Calculated properties

Task: estimate the r2SCAN+rVV10 result for tricarbonyl(2,3-dimethylbutadiene)ruthenium adsorbed on a full inhibitor layer of trimethoxy(propyl)silane (bound by Si(nPr)(OMe)3 + H* → SiC5H13O2* + CH4O; 2.8 per nm²), less one molecule per cell, on non-crystalline SiO2 with 4.1 surface OH groups per square nanometer (in-plane cell area 1.45 nm²) (remark: one patch of a glass that a learned potential made; the slab has a lower form).
Answer: shortest H–O distance between the molecule and the surface (H in the molecule, O in the surface) 2.32 Å, vertical distance of the precursor's Ru above the undisturbed layer's highest heavy atom 0.3 Å and Q_Bader(adsorbate) -0.01 e